DFT results

crystal & space group & case & functional & remark & ΔE$_f$ [eV] \\
\hline
Sn$_2$GeSi$_5$ & Amm2 & neutral Si antisite on the Ge site (Si$_{\mathrm{Ge}}$), 32-atom host supercell, chemical potentials taken from the elemental phases & PET-OMat-S (machine-learned potential) & - & 0.01 \\
InN & F-43m & neutral N interstitial, 32-atom cell, N-rich & SevenNet-l3i5 (machine-learned potential) & - & 2.42 \\
willemite-II Si$_3$N$_4$ & - & neutral interstitial N (N$_{\mathrm{i}}$), 28-atom cell, N-rich growth conditions & PBE & doubtful & 4.97 \\
ReWO$_6$ & Cmmm & neutral vacant O site (Va$_{\mathrm{O}}$) (site 2 of 6), 24-atom host supercell, chemical potentials taken from the elemental phases & PBE & doubtful: it includes the strain energy of another functional's geometry & 4.20 \\
Ga4Al2N5P & P3m1 & neutral Ga vacancy (site 2 of 4), 36-atom cell, from the pure elements & r²SCAN & doubtful: it includes the strain energy of another functional's geometry & 4.87 \\
WGeSi & Cmcm & neutral Ge antisite on the Si site (Ge$_{\mathrm{Si}}$), 36-atom host supercell, chemical potentials taken from the elemental phases & PBEsol & - & 0.62 \\
RuMoSr$_2$Ba$_2$O$_8$ & Amm2 & neutral vacant Ba site (Va$_{\mathrm{Ba}}$) (site 1 of 2), 28-atom host supercell, chemical potentials taken from the elemental phases & PBE & - & 4.44 \\
W$_3$Nb$_2$ & I4/mmm & neutral vacant W site (Va$_{\mathrm{W}}$) (next to 8 W), 25-atom cell, W-rich growth conditions & PBEsol & - & 4.71 \\
Al$_4$GaAs$_5$ & Imm2 & neutral As antisite on the Al site (As$_{\mathrm{Al}}$) (site 2 of 2), 30-atom host supercell, chemical potentials taken from the elemental phases & PBE & - & 2.16 \\
HfZr3O8 & P-4m2 & neutral Zr vacancy (site 1 of 2), 48-atom cell, from the pure elements & LDA & doubtful: it includes the strain energy of another functional's geometry & 17.61 \\
Nb$_3$TaN$_4$ & Pmm2 & neutral interstitial N (N$_{\mathrm{i}}$), 32-atom host supercell, chemical potentials taken from the elemental phases & LDA & - & 4.02 \\
HgCd$_5$Te$_6$ & P3m1 & neutral Te antisite on the Cd site (Te$_{\mathrm{Cd}}$) (site 2 of 5), 36-atom host supercell, chemical potentials taken from the elemental phases & LDA & - & 2.16 \\
Hf$_4$N$_3$ & R3m & neutral vacant N site (Va$_{\mathrm{N}}$) (site 1 of 3), 28-atom cell, Hf-rich growth conditions & PBEsol & - & 0.05 \\
γ-GaSe & - & neutral vacant Ga site (Va$_{\mathrm{Ga}}$) (site 2 of 2), 28-atom cell, Se-rich growth conditions & PBE+D3 & doubtful: it includes the strain energy of another functional's geometry & 1.61 \\
chalcopyrite GaCuS$_2$ & I$\bar{4}$2d & neutral vacant Cu site (Va$_{\mathrm{Cu}}$), 32-atom host supercell, chemical potentials taken from the elemental phases & MACE-MPA-0 (machine-learned potential) & - & 0.54 \\
Cd2HgZnSe4 & P3m1 & neutral Se vacancy (next to 1 Cd and 3 Hg), 32-atom cell, from the pure elements & PBEsol+D3 & doubtful: it includes the strain energy of another functional's geometry & 2.36 \\
SnSi$_3$ & P$\bar{4}$m2 & neutral vacant Si site (Va$_{\mathrm{Si}}$) (next to 2 Si and 2 Sn), 32-atom cell, Si-rich growth conditions & r²SCAN & doubtful: it includes the strain energy of another functional's geometry & 2.51 \\
ZnGePAs & R3m & neutral interstitial F (F$_{\mathrm{i}}$), 28-atom host supercell, chemical potentials taken from the elemental phases & PBEsol & - & -1.54 \\
Ti$_3$NbSi$_4$ & Pmmm & neutral Si antisite on the Ti site (Si$_{\mathrm{Ti}}$) (site 2 of 3), 32-atom host supercell, chemical potentials taken from the elemental phases & PBEsol & - & 1.23 \\
GaIn$_4$P$_2$As$_3$ & Cm & neutral vacant As site (Va$_{\mathrm{As}}$) (site 2 of 3), 30-atom host supercell, chemical potentials taken from the elemental phases & PBE & doubtful & 2.71 \\
MoW$_3$S$_4$Se$_4$ & Pm & neutral Se antisite on the W site (Se$_{\mathrm{W}}$) (site 1 of 3), 24-atom host supercell, chemical potentials taken from the elemental phases & LDA & doubtful: it includes the strain energy of another functional's geometry & 5.69 \\
TiZrSi$_4$ & Amm2 & neutral vacant Si site (Va$_{\mathrm{Si}}$) (site 1 of 4), 30-atom host supercell, chemical potentials taken from the elemental phases & r²SCAN & - & 1.09 \\
layered NbLiO$_2$ & - & neutral interstitial O (O$_{\mathrm{i}}$), 32-atom host supercell, chemical potentials taken from the elemental phases & PBEsol & doubtful: it includes the strain energy of another functional's geometry & 1.23 \\
ZrO2 & Pca21 & neutral O interstitial, 24-atom cell, Zr-rich & MACE-MPA-0 (machine-learned potential) & - & 7.06 \\